First-principles data

DFT-r2SCAN run on ScZr8 [P6/mmm, #191], (10-10)-oriented surface, 14.9 Å film finished: work function = 4.21 eV
DFT (LDA) run on InAl4Sb5 [Imm2, #44] finished: hole mass (harmonic mean over directions) = 0.171 m_e
DFT-HSE06 run on In3Al2AsSb4 [C2, #5], (100)-oriented surface, 14.9 Å film finished: ionization energy = 5.04 eV
WC run on Cs2CaI2Cl2 [I4/mmm] finished: energy of formation = -2.14 eV/atom
r2SCAN+SOC run on SrRh2Sn2 [P4/nmm], (100) surface, 6.8 Å film finished: density of states within about 0.2 eV of the Fermi level = 0.594 states/eV per atom
HISS run on Pb4CdS5 [I4/m, #87], (001)-oriented surface, 11.7 Å film finished: calculated band gap = 2.39 eV
rev-vdW-DF2 run on BaPtIn3 [I4mm, #107] finished: calculated band gap = 0.00 eV
DFT-PBEsol run on Fr2RbNbTe4 [I-42m, #121] finished: elastic constant C44 = -3.76 GPa
DFT-PBEsol run on SrCaNi4Sn2 [P-6m2, #187], substitutional In impurity at the Sn site (In_Sn), 1 in 8 finished: substitution energy = 0.68 eV
DFT (LDA) run on Ca3Ni2Ga4 [C2/m, #12], (010)-oriented surface, 8.6 Å film finished: calculated band gap = 0.00 eV
DFT-PBEsol run on In5GaS8 [I-4, #82], neutral H at an interstitial site (H_i), 28-atom cell, from the pure elements finished: defect formation energy = 0.42 eV
DFT-HSE06 run on Mg2Zn2Al, (100) film, about 13 Å thick (on the ordered crystal's own axes), with In for the outermost Mg finished: density of states within about 0.2 eV of the Fermi level = 0.347 states/eV per atom
DFT-HSE06 run on Mg4IrPtAl2 [P-6m2] finished: calculated band gap = 0.00 eV
DFT-HSE06 run on Sr2HgAsSb [Cmc21, #36] finished: calculated smallest direct gap = 0.426 eV
DFT-r2SCAN run on LiNbO3-type ZnTiO3 [R3c], Mg substituting for Zn, 1 in 8 finished: lattice constant a = 5.081 Å, lattice constant c = 13.75 Å, mean distance from the doped site to its 6 nearest neighbours = 2.088 Å, change in volume per atom = -0.064 %
DFT-HSE06 run on Ga2AsSb [Pmn21, #31], (010)-oriented surface, 16.7 Å film finished: calculated smallest direct gap = 1.052 eV; vs experiment: bulk GaAs0.5Sb0.5 (alloy, F-43m): band gap 0.81 eV
DFT-r2SCAN run on Eu2SO6 [C2/c], neutral O vacancy (site 3 of 3), 36-atom cell, from the pure elements finished: defect formation energy = 1.90 eV
DFT-HSE06 run on Fe2NiPt4In [Fmmm, #69] finished: calculated band gap = 0.00 eV
MS1 run on cobalt metal, thin (0001)-oriented layer, about 10 Å thick, with Fe for the outermost Co finished: net moment = 2.13 μB/atom
DFT (LDA) run on HfZrTi2Te8 [C2/m] finished: calculated band gap = 0.00 eV
r2SCAN+rVV10 run on WMoS3Se [Pmn21, #31], atomically thin sheet, 1 layer (remark: doubtful) finished: electron affinity = 4.16 eV
rVV10 run on CaCu2Bi2O4Se2 [I4/mmm, #139], neutral Bi on the Cu site (Bi_Cu), 33-atom cell, from the pure elements finished: defect formation energy = 0.81 eV
DFT-r2SCAN run on Pd8SbTe2, thin (100)-oriented layer, about 7 Å thick (on the ordered crystal's own axes), with S for the outermost Te finished: density of states within about 0.2 eV of the Fermi level = 0.434 states/eV per atom
DFT-r2SCAN run on cadmium selenate [Pmn21, #31], (100)-oriented surface, 9.9 Å film finished: ionization energy = 8.26 eV